Calculated properties

DFT-HSE06 predicts that Hf₂MoC₃ in C2/m, monoclinic has a volume of 11.6 Å³ per atom.
HSE06+D3 predicts that beryllium selenide in P-3m1, trigonal has a volume of 18.4 Å³ per atom.
Stillinger-Weber (force field) gives ordered ZnS₀.₄Se₀.₂Te₀.₄ in Cm, monoclinic (-2% biaxial strain in the (001) plane) a volume of 23.4 Å³ per atom.
MACE-MPA-0 (machine-learned potential) predicts that ordered Ta₀.₅Nb₀.₅WC in P3m1, trigonal has a bulk modulus of 276 GPa.
PBEsol+SOC predicts that NdCuP₂ in I-4m2, tetragonal has a density of states within about 0.2 eV of the Fermi level of 1.623 states/eV per atom, a largest spin moment on one atom of 2.947 μB and a largest orbital moment on one atom, in size of 2.350 μB.
DFT (LDA) gives SnSi₄C in Imm2, orthorhombic (at 4 GPa) a lowest optical phonon at the zone centre (negative if imaginary) of 87.78 cm⁻¹.
DFT-r2SCAN predicts that ordered NaSn₀.₅Ge₀.₅Cl₃ in R3, rhombohedral (-1% uniaxial strain along [1-100]) has a computed band gap of 4.06 eV.
DFT-r2SCAN predicts that Li6S2Se in I4/mmm (+0.75% biaxial strain in the (001) plane) (remark: without LO-TO splitting) has a highest zone-center phonon of 481 cm⁻¹.
DFT-PBEsol gives YMoN₃ in P2₁/m, monoclinic a shear modulus (Hill average) of 45.42 GPa, a Young's modulus (Hill average) of 122.4 GPa, a Poisson's ratio (Hill average) of 0.347, a longitudinal speed of sound in a polycrystal of 6.232 km/s, a transverse speed of sound in a polycrystal of 3.017 km/s and an elastic Debye temperature of 408.4 K.
DFT-HSE06 gives BeHgS₂ in Pmc2₁, orthorhombic a volume of 19.3 Å³ per atom.
DD-r2SCANH gives RbNaO in R-3m a computed band gap of 2.83 eV.
DFT (LDA) predicts that CuInSe2 in P-4m2 has an energy relative to the I-42d structure of 2.87 meV/atom.
MS1 predicts that TaAg₂In in P4mm, tetragonal has a volume of 18.0 Å³ per atom.
DFT-HSE06 predicts that VPtNi in P-6m2 has a lowest optical phonon at the zone centre (negative if imaginary) of 66.68 cm⁻¹.
DFT (LDA) predicts that LaPdCuZn in R3m (remark: doubtful: it includes the strain energy of another functional's geometry) has a formation energy of -0.43 eV per atom.
rMS-RPBEl predicts that TiNbC₂ in P-6m2, hexagonal has a formation energy of -0.56 eV per atom.
DFT-r2SCAN gives Ta₆CN₂ in P-31m, trigonal a phonon-limited resistivity at 300 K of 27.6 μΩ cm.
PET-OMat-S (machine-learned potential) gives copper germanide in Pm-3m, cubic a volume of 12.8 Å³ per atom.
PBEsol+DMFT predicts that Sc₂TiInO in P4/mmm, tetragonal (on the lattice of Sc2TiAlO) has a largest lasting moment of a d shell in the paramagnet of 0.474 μB, a largest instantaneous moment of a d shell of 1.684 μB and a mass enhancement of the quasiparticles of 1.339.
DFT-HSE06 gives MgCuZn in Imma, orthorhombic a volume of 15.5 Å³ per atom.
MACE-MPA-0 (machine-learned potential) predicts that CdLa₂PbO₆ in R3, rhombohedral (remark: without LO-TO splitting) has a highest zone-center phonon of 529 cm⁻¹.
LDA (VWN) predicts that Ni₂CuGa in P4/mmm, tetragonal (on the lattice of Pt2CuGa) has a magnetic moment of 0.00 μB per atom.
DFT (LDA) gives WSnO4 in Pnna (+2.25% biaxial strain in the (100) plane) (remark: doubtful: the cell may not be fully relaxed) a computed band gap of 1.64 eV. Experimentally, unstrained WSnO4 (α, Pnna) has a band gap of 1.7 eV (approximate).
mBEEF predicts that InTaSe₄ in P2/c, monoclinic (+1% uniaxial strain along [100]) has a density of states within about 0.4 eV of the Fermi level of 0.127 states/eV per atom.